Simulation summary

When a surface Mo atom (bonded to 2 O and 10 Mo, and to S of the adsorbate; 1.1 Å below the adsorbate-free surface's top heavy atom) beside reacted HexSH (split into C6H13S (on Mo) and H (on Mo)) on 0.5 ML O(3-fold hollow)/Mo(110)-(2×1) (surface coverage 0.89 nm⁻²) is calculated with RPBE ΔSCF on r2SCAN+rVV10 geometries (remark: its lab check passed, but had no case like this; other products may be lower), the Mo 3d5/2 BE (vs. EF, one-point calibration to experiment) is 228.28 eV and the Mo 3d5/2 binding energy shift relative to the substrate peak is 0.39 eV.